Simulation summary

When the (210) luzonite-type In0.75Ga0.25As surface (P-43m) (As-terminated, with InGa beneath, from the bulk band edges) is calculated with HSE06, the ionization potential is 5.00 eV.
We ran r²SCAN on AuPd3Mg4 (R-3m) and found that its DOS at E_F with SOC is 0.32 per eV per atom.
We ran r2SCAN with HSE06 band edges on interstitial Ca (Ca_{i}) in Ca4CN4 (Pnma) (remark: further charges may be stable) and found that its zero-phonon line energy E_ZPL for capture of a hole by the defect with charge 0 is 1.49 eV, its relaxation energy for hole capture in charge state 0 is 0.76 eV, its mean energy of the phonons coupled to hole capture by a centre of charge 0 is 82 meV, its lower-bound estimate of the Huang–Rhys parameter S for hole trapping in charge state 0 is 9.3, its classical activation barrier to radiationless hole capture at a centre of charge 0 is 0.17 eV and its emission maximum assuming radiative hole capture by a center of charge 0 is 0.73 eV.
We ran r2SCAN+rVV10 on GaNiTe (R-3m) and found that its relaxation strain of the exfoliated layer is -0.6 %, its interlayer distance in the bulk crystal is 8.46 Å and its closest atomic contact between neighboring layers is 3.75 Å.
When Al on Zn's site in Zn3Se2S (Cc) (site 4a at 0.0 0.24 0.51) is calculated with r2SCAN with HSE06 band edges, the donor level (0/+1) below E_c is 0.03 eV.
When the (010) surface of Ca6Te5Se (C2/m) (ending in Ca2Te2 over Ca2TeSe) is calculated with r2SCAN+rVV10, the displacement of surface calcium atoms away from the middle of the slab is -0.21 Å and the displacement of surface tellurium atoms away from the middle of the slab is 0.08 Å.
We ran r²SCAN on a disordered solid solution of Ag0.492Rh0.508 (Fm-3m) and found that its mixing energy is 231.8 meV/atom, its regular solution parameter Ω is 0.927 eV per shared site, its ρ_calc is 11.37 g/cm³ and its deviation from Vegard's law, (V − V_Vegard)/V_Vegard is -0.2 %.
We ran r2SCAN+U on the (001) trirutile WV2O6 surface (VO2-terminated, with WO2 beneath) and found that its surface formation energy is 1.43 J/m^2.
We ran DD-RSH-CAM on F on O's site in anti-Ruddlesden-Popper Ca4Sb2O (I4/mmm) and found that its donor level (0/+1) above E_v is 1.73 eV and its donor level (0/+1) below E_c is 0.00 eV.
When the (100) barytocalcite Ba0.5Ca0.5CO3 surface (O-terminated, with 2 O beneath) is calculated with r²SCAN, the displacement of surface oxygen atoms away from the middle of the slab is -0.09 Å.
We ran r²SCAN on a disordered solid solution of Ca0.5Y0.5Mo6S8 (R-3) and found that its V/N is 18.5 Å³ per atom.
We ran r2SCAN with HSE06 band edges on Sm substituting for Lu (Sm_{Lu}) in Ga5Lu3O12 (Ia-3d) (in the growth regime where the defect forms most readily) and found that its energy of defect formation with the Fermi level at the gap centre is 0.11 eV.
When the (130) surface of Ca3As4 (Fdd2) (ending in half a plane of As over 2 Ca (out of 3 Ca) and 2 As) is calculated with r2SCAN+rVV10, the E_vac − E_F is 3.87 eV.
We ran HSE06 on the (10-11) Co2CaF6 surface (P-31m) (F-terminated, with F and Co beneath, from the bulk band edges) and found that its ionization potential is 7.40 eV.
When the (210) cubic perovskite SrCsF3 surface (terminated by half a plane of CsF, with SrF2 beneath, from the bulk band edges) is calculated with HSE06, the ionization potential is 7.93 eV.
When S on Se's site in Bi4Se3S3 (Pmc21) (site 2a at 0 0.38 0.54, in the growth that favours it most) is calculated with r2SCAN+rVV10 with HSE06 band edges (remark: further charges may be stable), the energy of defect formation with the Fermi level at the gap centre is 0.00 eV.